Simulation summary

r2SCAN+rVV10 with HSE06 band edges gives P63/mmc Cd(10-10) on P6322 CaTa4O11(11-20), fit 3 (remark: this method failed a lab check: a barrier's change between two metals on one substrate) an n-type barrier height of 1.11 eV and a p-type barrier height of 3.84 eV.
r2SCAN+rVV10 with HSE06 band edges gives cubic GeTe(100) with a cubic LaSe(100) overlayer, lattice match 2 (remark: this method failed a lab check: a barrier's change between two metals on one substrate) an n-type barrier height of -0.0137 eV and a p-type barrier height of 0.295 eV.